Calculated properties

compound	system	functional	remark	NQCC C_Q for ¹⁷O [MHz]	EFG asymmetry parameter η
reduced-density amorphous InGaZnO<sub>4</sub> (ρ = 5.24 g cm⁻³)	O atom (bonded to 1 In and 2 Zn; 3.70 Å from the defect) at an O vacancy (charge +2; the missing O was bonded to 1 Ga and 3 Zn; nearest metals Zn at 1.8 Å, Ga at 2.0 Å, Zn at 2.8 Å, Zn at 2.8 Å and In at 3.5 Å)	r2SCAN meta-GGA	such values missed their lab check; a learned potential made the glass; includes a lasting rearrangement of the glass	5.05	0.50